Relaxed structures from a DFT study of interstitial H near the interface of amorphous SiO2 on β-Ga2O3(010)

They can include metastable forms and reference structures, such as a clean host or a free molecule. Learned potentials proposed many of the starting structures, and made any amorphous part.

A periodic cell (Ga128HO352Si80, net moment 1 μB), relaxed in HSE06:
561
Lattice="9.5114 11.2917 0 -14.9839 11.2917 0 0 0 24.9266" pbc="T T T"
O -1.513 14.418 0.116
O 1.149 3.118 0.215
O -3.521 5.133 0.323
O -6.186 16.488 0.337
O -2.314 2.728 0.441
Ga -8.23 16.377 0.395
Ga -5.528 5.093 0.519
Ga -2.505 6.745 0.497
O -4.643 10.528 0.521
O 7.653 10.509 0.514
O -5.026 14.055 0.462
Ga -5.153 18.073 0.475
Ga 0.075 4.521 0.637
Ga -2.506 15.851 0.587
Ga 1.382 12.178 0.68
O -9.867 15.489 0.659
O -7.651 7.074 0.792
O 4.73 7.097 0.765
O -3.869 8.095 0.782
O -8.259 9.683 0.802
O 4.011 9.664 0.763
Ga -10.859 12.207 0.775
O 3.378 12.646 0.823
O 2.48 15.509 0.774
O -6.546 19.369 0.765
Ga 2.751 6.271 0.901
O -8.865 12.733 0.872
O -1.602 17.417 0.871
O -11.656 8.847 0.977
O 0.427 8.799 0.953
Ga -6.653 10.402 1.01
Ga 5.604 10.382 0.985
Ga -14.41 11.232 1.005
Ga -2.158 11.236 1.025
O -12.77 11.979 1.026
O -0.522 11.97 1.021
O 0.881 6.029 1.141
Ga 0.16 17.701 1.22
O -1.607 6.837 2.09
O -4.199 18.134 2.052
O -0.814 4.088 2.242
Ga 0.379 7.469 2.201
Ga 2.914 9.49 2.17
Ga -9.331 9.554 2.232
O -2.255 9.809 2.202
O -3.433 15.441 2.184
O -8.182 17.056 2.17
Ga -2.3 18.781 2.199
O -4.957 21.092 2.182
O -0.016 1.176 2.318
O -5.326 5.891 2.277
Ga 5.652 7.219 2.337
O 2.435 7.665 2.346
O 1.809 10.929 2.342
O -2.731 12.488 2.324
Ga -10.61 15.138 2.317
Ga 1.715 15.117 2.304
Ga -2.55 3.377 2.433
O 3.168 5.181 2.395
Ga -6.574 7.215 2.402
O -5.917 8.948 2.367
O 6.368 8.943 2.356
O -10.434 10.989 2.376
Ga 4.35 12.805 2.404
O -11.221 13.431 2.358
O 1.055 13.405 2.374
O -7.13 14.509 2.388
O 5.071 14.508 2.386
Ga -5.211 14.715 2.406
O -9.803 7.727 2.5
Ga -3.983 9.077 2.504
O -6.616 11.491 2.534
O 5.64 11.488 2.503
Ga -7.871 12.828 2.459
Ga -13.137 13.082 2.468
Ga -0.837 13.057 2.486
O 0.42 16.431 2.511
Ga -6.703 20.385 2.482
Ga -2.42 6.555 3.728
Ga -1.085 9.928 3.708
Ga -7.746 15.851 3.725
O -5.739 16.139 3.701
Ga -5.077 17.872 3.693
Ga -3.82 21.241 3.708
Ga -1.03 0.894 3.797
O 1.516 2.99 3.839
Ga 0.254 4.328 3.752
Ga -5.031 4.571 3.774
O -3.049 4.808 3.78
O 0.035 8.5 3.777
O 3.956 9.621 3.802
O -8.293 9.653 3.846
Ga -3.744 12.184 3.795
O -4.947 13.565 3.836
O -9.577 15.259 3.836
Ga -2.436 15.606 3.751
O -1.852 17.36 3.845
O -6.372 19.169 3.831
O -2.686 19.817 3.778
O -2.272 2.23 3.866
O 0.878 6.048 3.908
Ga 2.865 6.368 3.878
O -7.518 6.943 3.927
O 4.743 6.936 3.878
O -3.683 7.89 3.88
Ga 5.775 10.198 3.926
O -4.428 10.445 3.881
O 7.837 10.435 3.872
O -12.707 11.706 3.887
O -0.454 11.683 3.891
Ga 1.578 11.943 3.873
Ga -10.684 11.973 3.927
O 3.38 12.595 3.927
O -1.194 14.265 3.856
O 2.664 15.284 3.892
Ga -6.466 10.212 3.963
O -8.868 12.604 3.959
Ga 0.143 17.623 4.015
O -0.047 1.093 5.346
O -0.714 4.036 5.295
O -1.476 6.727 5.301
Ga 0.372 7.332 5.338
Ga 2.984 9.385 5.333
O -2.053 9.711 5.298
Ga -13.206 13.013 5.345
O -7.218 14.484 5.336
O -3.426 15.348 5.284
O -7.982 16.981 5.295
O -4.182 18.026 5.289
Ga -2.358 18.653 5.344
O -4.785 21.002 5.291
Ga -2.546 3.441 5.37
O 3.179 5.137 5.377
O -5.253 5.7 5.356
Ga 5.767 7.048 5.394
Ga -6.476 7.055 5.446
O -9.89 7.633 5.414
O 2.364 7.629 5.37
O -5.911 8.844 5.388
O 6.352 8.832 5.358
Ga -3.895 9.105 5.397
Ga -9.269 9.394 5.37
O -10.512 10.743 5.419
O 1.745 10.736 5.393
O 5.589 11.341 5.442
O -2.776 12.382 5.35
Ga 4.395 12.73 5.442
Ga -0.941 12.992 5.356
O -11.224 13.286 5.371
O 1.031 13.266 5.384
O 5 14.479 5.369
Ga -5.253 14.731 5.359
Ga 1.656 15.031 5.428
Ga -10.59 15.057 5.392
Ga -6.631 20.393 5.37
O -6.65 11.36 5.472
Ga -7.849 12.744 5.471
O 0.423 16.404 5.459
O -2.288 2.19 6.824
O 1.542 2.881 6.828
Ga 0.315 4.241 6.799
O -3.032 4.722 6.827
Ga -2.472 6.496 6.835
O -3.671 7.887 6.845
Ga -1.054 9.859 6.848
O -5.004 13.488 6.812
O -1.192 14.164 6.834
Ga -2.407 15.531 6.803
Ga -7.756 15.784 6.831
O -5.755 16.019 6.793
Ga -5.199 17.793 6.815
O -6.399 19.178 6.819
Ga -3.795 21.163 6.846
Ga -1.054 0.853 6.861
Ga -5.034 4.481 6.869
O 0.904 5.989 6.882
Ga 2.921 6.267 6.914
O 4.79 6.847 6.93
O 0.118 8.461 6.891
O 3.952 9.547 6.9
O -8.298 9.556 6.927
Ga -6.444 10.118 6.928
Ga 5.801 10.111 6.902
O -4.411 10.393 6.886
O 7.835 10.391 6.868
O -12.693 11.648 6.892
O -0.442 11.638 6.895
Ga -10.722 11.903 6.947
Ga 1.534 11.893 6.918
Ga -3.777 12.141 6.866
O -8.905 12.488 6.949
O 3.345 12.485 6.931
O -9.601 15.198 6.941
O -1.833 17.286 6.889
O -2.618 19.766 6.899
O -7.472 6.856 6.971
O 2.629 15.202 6.984
Ga 0.18 17.553 6.987
Ga -2.509 3.323 8.323
O -0.677 3.945 8.306
Ga -13.208 12.97 8.288
Ga -0.952 12.964 8.295
O -7.238 14.363 8.311
O 4.996 14.366 8.334
Ga -5.237 14.61 8.317
O -3.41 15.24 8.304
Ga -6.651 20.365 8.329
O -0.02 0.979 8.378
O 3.157 5.074 8.422
O -5.158 5.668 8.391
O -1.495 6.625 8.393
Ga 0.358 7.225 8.417
O -9.908 7.578 8.424
O 2.349 7.575 8.395
O -5.923 8.81 8.406
O 6.325 8.806 8.381
Ga -3.908 9.072 8.35
Ga 2.946 9.339 8.437
O -2.053 9.621 8.383
O -6.684 11.323 8.433
O 5.56 11.318 8.412
O -2.749 12.267 8.385
O -7.882 16.96 8.354
O -4.232 17.917 8.378
Ga -2.386 18.521 8.426
O -4.797 20.915 8.375
Ga -6.427 6.996 8.509
Ga 5.824 6.991 8.47
Ga -9.304 9.341 8.463
O -10.526 10.719 8.497
O 1.727 10.72 8.48
Ga -7.937 12.657 8.499
Ga 4.309 12.652 8.483
O -11.229 13.266 8.464
O 1.016 13.265 8.475
O 0.407 16.359 8.476
Ga -10.54 15.059 8.576
Ga 1.7 15.054 8.616
O -5.664 15.846 9.737
O -6.469 19.083 9.744
O -2.156 2.087 9.829
O 1.434 2.746 9.808
Ga 0.28 4.164 9.835
O -2.93 4.554 9.752
O -3.73 7.791 9.764
Ga 5.787 10.124 9.848
O -4.882 13.378 9.826
O -1.306 14.037 9.812
Ga -2.459 15.455 9.839
Ga -4.888 4.351 9.878
O 0.9 5.879 9.907
Ga 2.894 6.277 9.932
Ga -2.537 6.376 9.89
Ga -1.075 9.687 9.942
Ga -6.458 10.126 9.868
O -4.432 10.348 9.869
O 7.809 10.347 9.851
Ga -3.712 12.02 9.938
Ga 8.525 12.021 9.93
Ga -7.617 15.641 9.853
O -1.85 17.174 9.924
Ga -5.276 17.669 9.873
Ga -3.827 20.983 9.938
O -7.468 6.871 9.997
O 4.79 6.864 9.965
O -0.058 8.208 10.011
O -8.313 9.591 9.983
O 3.936 9.589 9.963
O -12.721 11.462 9.971
O -0.464 11.461 9.975
Ga -10.792 11.959 9.986
Ga 1.46 11.962 9.973
O -8.972 12.48 10.018
O 3.277 12.481 10.008
O -9.458 15.394 10.037
Ga 0.148 17.568 9.978
O -2.815 19.5 10.016
O 2.78 15.396 10.078
O -7.123 14.37 11.207
O 5.123 14.375 11.223
Ga -2.52 3.183 11.297
O 3.491 5.035 11.304
O -9.878 7.543 11.322
O 2.391 7.534 11.298
Ga -4.12 8.743 11.302
Ga -13.228 12.909 11.26
Ga -0.973 12.914 11.262
Ga -5.256 14.468 11.295
O 0.748 16.339 11.347
Ga -9.681 17.023 11.337
Ga -6.863 20.03 11.285
O -0.645 3.807 11.419
Ga -6.945 5.737 11.366
O -5.015 5.704 11.392
O -2.343 9.569 11.386
O -11.39 13.146 11.409
O 0.862 13.151 11.411
O -3.385 15.097 11.422
O -7.749 16.99 11.37
O -5.094 20.865 11.382
O -5.939 9.16 11.506
O 6.307 9.16 11.49
O -6.837 11.408 11.493
O 5.409 11.408 11.48
O 0.049 0.807 11.586
Ga 0.6 7.142 11.631
Ga -9.186 9.192 11.585
Ga 3.068 9.187 11.569
O -2.672 12.096 11.592
Ga -8.006 12.842 11.567
Ga 4.242 12.841 11.559
Ga -2.161 18.435 11.641
O -2.401 6.151 11.694
O -5.136 17.447 11.677
O -10.642 10.364 11.809
O 1.616 10.356 11.817
Ga -11.542 14.792 12.176
Ga 0.711 14.79 12.194
O 1.638 3.14 12.54
Si -3.835 6.232 12.474
Si -2.248 10.751 12.491
O -1.099 14.436 12.544
Si -6.572 17.519 12.455
Si -5.002 22.048 12.487
Si -6.691 10.169 12.578
Si 5.558 10.169 12.565
O 0.609 5.661 12.745
O -0.043 8.474 12.708
O -2.799 19.778 12.709
Si 0.299 4.117 12.767
O -4.115 7.762 12.828
Si -2.441 15.408 12.772
O -2.144 16.955 12.757
O -6.858 19.047 12.811
O -2.43 2.322 12.896
O -0.707 11.044 12.87
O -12.969 11.056 12.856
O -5.167 13.605 12.894
O -8.094 9.549 12.979
O 4.158 9.543 12.967
Si -11.721 9.935 12.972
Si 0.542 9.922 12.983
O -9.078 12.846 12.997
O 3.172 12.857 12.989
O 5.078 6.248 13.096
O -7.163 6.263 13.121
O -3.214 10.435 13.698
O -10.394 15.043 13.718
O 1.861 15.053 13.731
O -5.955 21.728 13.703
O -3.752 5.292 13.777
O -5.813 10.649 13.818
O 6.433 10.651 13.807
O -6.481 16.575 13.755
O -0.385 3.471 14.073
O -3.125 14.757 14.075
Si -9.254 13.844 14.201
Si 2.998 13.845 14.201
Si -1.721 2.572 14.302
Si 4.545 5.396 14.309
Si -4.459 13.856 14.301
Si 1.811 16.696 14.327
O -11.214 9.992 14.505
O 1.045 9.97 14.518
O -7.904 14.58 14.579
O 4.345 14.578 14.596
Si -4.458 10.88 14.652
Si 7.78 10.886 14.651
O 3.009 5.549 14.813
O 0.266 16.844 14.814
O -1.449 1.134 15.014
Si -3.956 4.271 14.999
O -4.183 12.421 15.018
Si -6.691 15.561 14.983
O -2.648 3.412 15.315
O -5.39 14.696 15.309
O 2.338 13.112 15.45
O -9.903 13.125 15.467
O -6.718 5.468 15.577
O 1.295 7.494 15.622
O -9.452 16.739 15.555
O -1.455 18.805 15.611
Si -11.015 9.133 15.855
Si 1.244 9.112 15.87
O -4.554 9.939 15.942
O 7.673 9.957 15.948
Si 2.345 6.335 16.084
Si -0.407 17.642 16.072
O -4.307 5.018 16.377
O -5.197 7.434 16.448
O -7.04 16.316 16.358
O -7.954 18.73 16.37
O -7.079 9.26 16.513
O -9.602 9.581 16.49
O 2.654 9.559 16.513
O 5.178 9.273 16.629
Si -8.349 17.207 16.636
Si -5.612 5.908 16.669
O -8.657 7.134 16.729
O 3.607 7.119 16.747
Si -5.521 8.965 16.785
Si 6.744 8.954 16.799
O -12.126 9.517 16.966
O 0.127 9.482 16.979
Si -10.333 13.331 16.994
Si 1.9 13.307 16.976
O 1.664 5.268 17.124
Si -8.437 8.688 17.141
O -11.852 12.814 17.105
O 0.379 12.787 17.068
O -1.087 16.59 17.125
Si 3.806 8.669 17.194
O -10.256 14.89 17.424
O 1.982 14.864 17.417
O -9.38 12.508 18.009
O 2.848 12.472 17.981
O -6.132 5.606 18.174
O -8.859 16.932 18.151
O 0.834 1.901 18.344
O -1.915 13.175 18.322
O -1.699 2.098 18.37
O 7.035 9.069 18.364
O -5.345 9.173 18.357
O -4.43 13.426 18.39
O -3.452 10.961 18.485
O 8.838 10.951 18.472
Si -12.628 12.719 18.515
Si -0.395 12.69 18.479
O -6.98 13.327 18.535
O 5.259 13.265 18.508
Si -12.264 9.71 18.569
Si -0.04 9.679 18.579
O -0.499 5.349 18.745
Si 1.107 5.476 18.657
Si 2.559 15.628 18.739
Si -9.683 15.673 18.735
Si -1.606 16.787 18.671
O 3.681 8.643 18.81
O -8.523 8.68 18.761
O -3.216 16.709 18.771
Si -0.485 1.204 18.924
Si -3.232 12.502 18.931
O 1.576 6.98 18.955
O -1.207 8.669 19.015
O -12.688 11.196 18.994
O -0.468 11.174 18.969
O -1.088 18.269 19.001
O -3.895 19.973 19.027
Si -2.964 2.638 19.209
Si 3.801 13.026 19.169
Si -8.435 13.084 19.193
Si -5.683 13.979 19.233
O -2.834 4.24 19.312
O -5.544 15.581 19.342
O 1.3 9.447 19.449
O -10.902 9.475 19.402
Si -4.421 9.985 19.362
Si 7.886 9.969 19.361
O 0.382 13.626 19.531
Si 2.337 8.224 19.623
Si -9.855 8.266 19.593
O -11.861 13.654 19.581
O 3.384 14.537 19.601
O -8.865 14.592 19.618
O -10.858 16.141 19.728
O 1.392 16.092 19.743
O 1.641 4.477 19.826
Si -1.683 5.239 19.844
O -1.097 15.746 19.809
Si -4.39 16.578 19.875
O -2.425 6.638 20.059
O -5.119 17.977 20.134
Si -2.156 8.204 20.215
O -3.576 8.93 20.209
Si 3.026 3.805 20.325
O 6.937 10.829 20.339
Si 0.277 15.045 20.312
Si -4.822 19.542 20.257
O -6.23 20.285 20.279
O -5.32 10.847 20.384
O 3.723 12.017 20.411
O -8.51 12.087 20.45
O -0.561 1.16 20.558
O -3.299 12.46 20.567
O 6.553 13.388 20.735
O -5.68 13.426 20.755
O 2.636 7.825 21.137
O -9.532 7.949 21.122
Si 7.458 12.125 21.186
Si -4.788 12.152 21.206
O -1.021 4.835 21.282
O -3.722 16.149 21.303
O -1.477 8.576 21.624
O -4.101 19.938 21.644
Si 3.015 11.68 21.834
O 1.508 12.245 21.825
Si -9.177 11.773 21.892
O -10.68 12.35 21.926
O 0.49 14.705 21.877
O -11.709 14.797 21.9
O 3.202 10.114 22.134
O -8.963 10.21 22.222
Si 2.888 8.584 22.54
Si -9.337 8.672 22.543
Si -1.154 4.194 22.742
O -4.912 11.903 22.748
O 7.366 11.866 22.726
O -0.205 2.89 22.842
Si 0.706 13.308 22.773
Si -11.482 13.445 22.832
O -2.982 14.162 22.841
Si -3.876 15.496 22.751
O -2.727 3.773 22.93
O -5.462 15.11 22.946
O 3.815 12.503 22.967
O -8.378 12.629 23.006
O -0.818 12.749 22.967
O -12.975 12.849 23.078
O -8.148 7.784 23.239
O 4.174 7.813 23.176
Si -1.887 8.719 23.162
Si -4.543 20.054 23.177
O -10.681 8.535 23.427
O -3.423 9.327 23.367
O -6.087 20.615 23.367
O 1.566 8.427 23.461
O -1.926 7.288 23.85
O -4.525 18.614 23.848
Si 0.777 2.15 23.895
O -0.839 9.716 23.865
Si -1.96 13.41 23.852
O -8.62 17.501 23.937
O -3.546 21.067 23.941
O -5.883 6.274 24.05
O -0.909 4.994 24.122
O -3.615 16.281 24.145
Si -6.944 7.447 24.229
Si 5.338 7.429 24.2
O 6.311 8.783 24.23
O 1.342 13.494 24.211
O -6.019 8.824 24.289
O -10.82 13.65 24.299
Si -3.237 3.729 24.439
H 2.91 5.826 24.367
Si 0.7 9.433 24.445
Si 4.288 12.862 24.421
O 4.757 14.443 24.4
O -0.13 0.891 24.492
Si -11.499 9.519 24.464
O 1.536 10.773 24.459
O -10.693 10.885 24.466
O -2.879 12.191 24.52
Ga -4.77 12.273 24.475
Ga 7.474 12.26 24.453
Si -7.941 12.945 24.481
O -7.478 14.554 24.481
Si -5.914 15.083 24.47
Si -4.446 9.126 24.569
Si -7.131 20.406 24.552
O -6.632 12.027 24.832
O 5.618 11.956 24.773
